Computed values

Compound; Space group; System; Method; Remark; Result
Sn3SSe5; -; isolated sheet; r²SCAN+SOC; doubtful; ionization energy 6.44 eV
CaF2; Pnma; (010) surface, 3.6 Å film; DFT (PBEsol); -; electron affinity 1.02 eV
Rh; -; (0001) film, about 11 Å thick, with Ru for the outermost Rh; DFT (PBEsol); -; "mean distance to the nearest neighbour 2.611 Å; height between the outermost atoms 8.526 Å; distance from a replaced site to the nearest atom of the rest of the film 2.592 Å"
Sn2PtSe6; #164; substitutional Hf impurity at the Sn site, 1 out of 8; PBE+D3(BJ); -; "lattice constant a 3.821 Å; lattice constant c 16.66 Å; mean distance from the doped site to its 6 nearest neighbours 2.676 Å; change in volume per atom -0.365 %"
tetragonal PbTiO3; -; substitutional Hf impurity at the Ti site, 1 out of 6; DFT (PBEsol); -; "lattice constant a 3.920 Å; mean distance from the doped site to its 5 nearest neighbours 2.034 Å; change in volume per atom 1.451 %"
Sn5S2Se3; #166; (11-20) facet, 8.4 Å thick film; PW91; -; calculated band gap 0.89 eV
CoCu2Ti; #99; (110) facet, 4.3 Å thick film; DFT (PBEsol); -; "mean distance to the nearest neighbour 2.338 Å; distance between the film's outermost nuclei 2.383 Å; shortest distance between two atoms 2.235 Å"
PtPBr; #156; isolated sheet, thickness of 3 layers; DFT-LDA; doubtful: it includes the strain energy of another functional's geometry; cleavage energy 0.17 J/m2
NbMnP; #62; (010) facet, 7.1 Å thick film; DFT-LDA; -; work function 4.24 eV
Cu3Ga; #194; (0001) facet, 6.4 Å thick film; DFT (PBE); -; density of states within about 0.2 eV of the Fermi level 0.434 states/eV per atom
HfTiV2O8; Cm; -; DFT (PBEsol); -; net moment 0.17 μB/atom
FePtPd2Ni2; #5; -; r2SCAN meta-GGA; -; net moment 0.96 μB/atom